Q: What does r²SCAN+rVV10 give for Ruddlesden-Popper Sr5Hf4O13 (stress-free, space group Cmc21) (remark: not checked against measurements)?
A: The ⟨Sr–X⟩ bond length is 2.658 Å, the shortest Sr bond length is 2.430 Å, the effective co-ordination number of strontium is 7.5, the Δr_max(Sr) from the ideal site is 0.19 Å, the ⟨Hf–X⟩ bond length is 2.077 Å and the shortest Hf bond length is 2.063 Å.